1. LaRhAsN (P4/nmm, #129): r²SCAN La 5d partial density of states at the Fermi level per eV per La atom 0.37, La 4f partial density of states at the Fermi level per eV per La atom 0.076, Rh 4d partial density of states at the Fermi level per eV per Rh atom 0.72, As 4s partial density of states at the Fermi level per eV per As atom 0.019, As 4p partial density of states at the Fermi level per eV per As atom 0.19, N 2p partial density of states at the Fermi level per eV per N atom 0.061
2. Y<sub>3</sub>PtAl<sub>3</sub> (C2/m, #12): r²SCAN Y 4d partial density of states at the Fermi level per eV per Y atom 0.77, Pt 5d partial density of states at the Fermi level per eV per Pt atom 0.19, Al 3p partial density of states at the Fermi level per eV per Al atom 0.37
3. ErFeB<sub>4</sub> (Pbam, #55): r²SCAN Er 5d partial density of states at the Fermi level per eV per Er atom 0.15, Fe 3d partial density of states at the Fermi level per eV per Fe atom 0.59, B 2p partial density of states at the Fermi level per eV per B atom 0.092
4. SrCaCo (C2/m, #12): r2SCAN+rVV10 Sr 4d partial density of states at the Fermi level per eV per Sr atom 0.48, Ca 3d partial density of states at the Fermi level per eV per Ca atom 0.24, Co 3d partial density of states at the Fermi level per eV per Co atom 0.47